When a free-standing (111) film of 6 cation layers cut from polar orthorhombic (Pca21) ZrO2 (polar axis c, with 1 × (OH⁻ added on the positive face and H⁺ added on the negative face), doped with 2 N for O and 1 O vacancy per 46 Å² cell, dopants in the outermost cation layer at the polarization's negative face) is calculated with r2SCAN on r2SCAN+rVV10 geometries (remark: the same calculation in r2SCAN+rVV10 missed its lab check; includes a lasting rearrangement of the host; the doped film is only metastable with the dopants in the middle), the E_seg relative to the film center (negative favors segregation) is -0.691 eV per N.
We ran LDA on r2SCAN+rVV10 geometries on an M-phase (P21/c) Hf0.5Zr0.5O2 (-111) film with 6 layers of metal ions and vacuum on both sides (Hf and Zr in alternate planes, with 2 H2O taken up on each face, doped with 2 N for O and 1 O vacancy per 44 Å² cell, dopants in the second cation layer at the face with the higher vacuum level before doping) (remark: the same calculation in r2SCAN+rVV10 missed its lab check) and found that its E_seg relative to the film center (negative favors segregation) is -0.063 eV per N.